DFT results

Formula & Symmetry & Case & Theory & Remark & Result \\
\hline
β-GeSe2 & P21/c & F on Se's site, site 4e at 0.23 0.12 0.9 & DD-RSH-CAM & further charges may be stable & transition level ε(+1/−1) measured from the VBM 1.76 eV; transition level ε(+1/−1) measured down from the CBM 1.48 eV \\
Cs4PbO4 (cesium lead oxide) & P21/c & (100) surface plane, terminated by Cs over Cs and O, from the bulk band edges & HSE06 & - & E_vac − E_VBM 3.63 eV \\